DFT results

r2SCAN on HSE06 geometries predicts that the Ge_Si–Nᵢ center in diamond cubic silicon [Fd3̄m] (charge 0, spin 1/2, about Cs symmetry, nucleus: Si with 4 Si at 2.33 to 2.36 Å, 3.73 Å from the atom with the most spin, mean of 2 alike) has a spin density integrated over the atom's Voronoi cell of 0.030 electrons.
PBEsol on HSE06 geometries predicts that a Ru_Hf center in monoclinic hafnium oxide (charge -1, spin 1/2, about C1 symmetry, nucleus: Ru with 6 O at 1.99 to 2.23 Å, part of the defect and with the most spin) has a spin density integrated over the atom's Voronoi cell of 0.804 electrons.
HSE06 predicts that interstitial C in zinc-blende GaAs [F-43m] (charge +1, spin 1/2, about C2v symmetry, nucleus: Ga with 1 C at 1.90 Å and 2 As at 2.36 Å, 1.9 Å from the atom with the most spin) has a spin density integrated over the atom's Voronoi cell of -0.005 electrons, a s-projected spin magnetization within the atom's PAW sphere of -0.008 electrons, a site-projected net spin of p character (PAW sphere) of -0.018 electrons and an integrated d spin density inside the atomic PAW sphere of 0.027 electrons.
PBEsol on HSE06 geometries predicts that the Ti_Si–V_C center in 4H-silicon carbide [P6₃mc] (4H polytype, charge -1, spin 1/2, on the hexagonal site of C and the quasi-cubic site of Si, about Cs symmetry, nucleus: Si with 3 C at 1.89 to 1.92 Å, 2.75 Å from the atom with the most spin, mean of 2 alike) has a spin density integrated over the atom's Voronoi cell of 0.146 electrons.
DD-PBE0 on HSE06 geometries gives a Sn_Si center in sinoite (disilicon dinitride oxide) (charge -1, spin 1/2, about C1 symmetry, nucleus: Si with 1 O at 1.61 Å and 3 N at 1.66 to 1.75 Å, 3.07 Å from the atom with the most spin) (remark: this charge is never the stable one) a spin density integrated over the atom's Voronoi cell of 0.009 electrons.
DD-PBE0 on HSE06 geometries predicts that a P_N center in beta-silicon nitride (charge -1, spin 1/2, on the N site with 3 Si at a mean 1.74 Å, about C1 symmetry, nucleus: Si with 4 N at 1.73 to 1.75 Å, 3.16 Å from the atom with the most spin) (remark: this charge is never the stable one) has a spin density integrated over the atom's Voronoi cell of 0.021 electrons.
r2SCAN on HSE06 geometries predicts that a V_Ge center in diamond-cubic germanium [Fd3̄m] (at the measured lattice, charge -1, spin 1/2, about Cs symmetry, nucleus: Ge with 3 Ge at 2.51 to 2.53 Å, 3.35 Å from the atom with the most spin) (remark: probably depends on the cell's size; sensitive to the k-mesh) has a spin density integrated over the atom's Voronoi cell of 0.009 electrons.
PBEsol on HSE06 geometries predicts that a vacancy of Y in cubic Y2O3 [Ia-3] (charge -2, spin 1/2, on the Y site with 6 O at a mean 2.28 Å, about C1 symmetry, nucleus: Y with 6 O at 2.24 to 2.30 Å, 4.37 Å from the atom with the most spin) (remark: this charge is never the stable one) has a spin density integrated over the atom's Voronoi cell of 0.001 electrons.
DD-PBE0 on HSE06 geometries predicts that a V_Ge center in rutile germanium dioxide (charge 0, spin 1, about Cs symmetry, nucleus: Ge with 6 O at 1.78 to 2.13 Å, 2.83 Å from the atom with the most spin) (remark: a lower, rearranged state exists; the state is in doubt; the ground state is unsure) has a spin density integrated over the atom's Voronoi cell of 0.011 electrons.
HSE06 predicts that a Si_Hf center in HfSiO₄ (hafnium silicate) [I4₁/amd] (charge -1, spin 1/2, about C1 symmetry, nucleus: Hf with 8 O at 2.07 to 2.27 Å, 6.85 Å from the atom with the most spin) has a spin density integrated over the atom's Voronoi cell of 0.001 electrons and an integrated d spin density inside the atomic PAW sphere of 0.001 electrons.
DD-PBE0 on HSE06 geometries predicts that a Fᵢ center in zinc-blende Si₀.₅Ge₀.₅ [F4̄3m] (an ordered alloy, charge 0, spin 1/2, about Cs symmetry, nucleus: Si with 4 Ge at 2.40 to 2.41 Å, 5.99 Å from the atom with the most spin, mean of 6 alike) (remark: this charge is never the stable one) has a spin density integrated over the atom's Voronoi cell of 0.009 electrons.
HSE06 predicts that a Tc_Si center in α-quartz silica (charge +2, spin 1/2, about C2 symmetry, nucleus: Si with 4 O at 1.60 to 1.64 Å, 4.39 Å from the atom with the most spin, mean of 2 alike) has a spin density integrated over the atom's Voronoi cell of 0.000 electrons.
PBEsol on HSE06 geometries predicts that a Se_O center in InGaZnO₄ (IGZO) [P2/m] (Ga and Zn ordered in rows, charge +1, spin 1/2, on the O site with 2 Ga and 2 Zn at a mean 2.03 Å, about Cs symmetry, nucleus: Se with 2 Ga at 2.33 Å and 2 Zn at 2.35 to 2.51 Å, part of the defect and with the most spin) (remark: this charge is never the stable one) has a spin density integrated over the atom's Voronoi cell of 0.440 electrons.